First-principles data

* Al8Pt2Rh3Ir3 (Fmm2), Fmm2 ordering, 43% unlike pairs: LDA+SOC (remark: doubtful: it includes the strain energy of another functional's geometry) energy relative to the Fmm2 ordering with 57% unlike pairs -1.619 meV atom⁻¹